Computed values

| formula | case | theory | remark | result |
|---|---|---|---|---|
| atomic H on Mo(110) | - | rev-vdW-DF2 | - | closest H(ads)–Mo(surf) contact 1.93 Å |
| atomically adsorbed hydrogen on bare β-Mo2N(001) | coverage of 0.69 nm⁻² | vdW-DF2 | the surface is metastable, as it has a lower form | shortest bond length between an H atom of the adsorbate and an Mo atom of the surface 2.13 Å |